{"compound": "reaction Ru(EtCp)(dmpd)* → Ru(CH3C(CH)CHC(CH2)CH3)(EtCp)* + H* on Ru(0001) precovered with 7.5 CO per nm²", "system": "1.59 nm² cell, dmpd: 2,4-dimethylpentadienyl", "method": "harmonic transition-state theory on optB88-vdW//rev-vdW-DF2", "remark": "the same calculation in rev-vdW-DF2 missed its lab check on clean surfaces' barriers; may be too fast, as any rise to the separated fragments isn't counted", "log10(k1/s⁻¹), forward step, T = 200 °C": 8.3, "log10(k1/s⁻¹), forward step, T = 300 °C": 9.1, "log10(k1/s⁻¹), forward step, T = 400 °C": 9.8}
{"compound": "tetragonal perovskite BaTiO₃", "system": "point defect Ag_Ti, μi = μi(pure element) for every species", "method": "HSE06 hybrid DFT", "remark": "the perfect host is probably unstable at 0 K; a hybrid suits this metal reservoir poorly; not checked against measurements", "ΔHf (EF = E_VBM + Eg/2) [eV]": 10.22, "favored charge state for the Fermi level at the gap center [e]": -3, "formation energy E_f of the defect with charge +1 for a Fermi level at the top of the valence band [eV]": 11.85, "formation energy E_f of the defect with charge 0 for a Fermi level at the top of the valence band [eV]": 12.24, "formation energy E_f of the defect with charge -1 for a Fermi level at the top of the valence band [eV]": 12.68, "formation energy E_f of the defect with charge -2 for a Fermi level at the top of the valence band [eV]": 13.65}